{"compound": "face-centered cubic Pd", "system": "vacancy-mediated palladium self-diffusion, path: the easiest", "method": "r2SCAN on a learned potential's paths", "migration barrier [eV]": 1.04}
{"compound": "(0 1 -1)-oriented BOS surface", "space_group": "P1", "system": "O termination above O and 2 B, from the bulk band edges", "method": "HSE", "electron affinity [eV]": 4.3}
{"compound": "Mg2Al2S5", "space_group": "P-3m1", "system": "beryllium-on-aluminum substitution (Be_Al), under the most favorable growth conditions for the defect", "method": "r2SCAN+rVV10 with HSE06 band edges", "remark": "further charges may be stable", "formation energy with Fermi level in mid gap [eV]": -0.18}
{"compound": "huntite-type HoAl3(BO3)4", "system": "fluorine-on-oxygen substitution (F_O), Wyckoff 9e, x = 0.85, y = 0, z = 0.5", "method": "r2SCAN with HSE06 band edges", "emission width at 300 K (hole capture at charge 0) [eV]": 1.16}
{"compound": "Y2CoGa8", "space_group": "P4/mmm", "system": "(101) surface, ending in Ga over Ga and Y", "method": "r²SCAN", "work function [eV]": 4.0}
{"compound": "(21-34)-oriented La3RhO6 surface", "space_group": "R-3", "system": "La3RhO6 termination above La3RhO6", "method": "r²SCAN", "filled surface states above valence top [eV]": 0.34, "empty surface states below conduction bottom [eV]": 1.10, "tensile surface stress averaged over directions [N/m]": 0.4}
{"compound": "(1 0 0)-oriented BaPtGa surface", "space_group": "P2_13", "system": "BaGa termination above Pt", "method": "r²SCAN", "surface energy [J/m2]": 0.8}
{"compound": "AuBO3", "space_group": "P2_1/c", "method": "r2SCAN+rVV10", "nearest neighbours (B–O) [Å]": 1.35, "nearest neighbours (Au–O) [Å]": 1.98}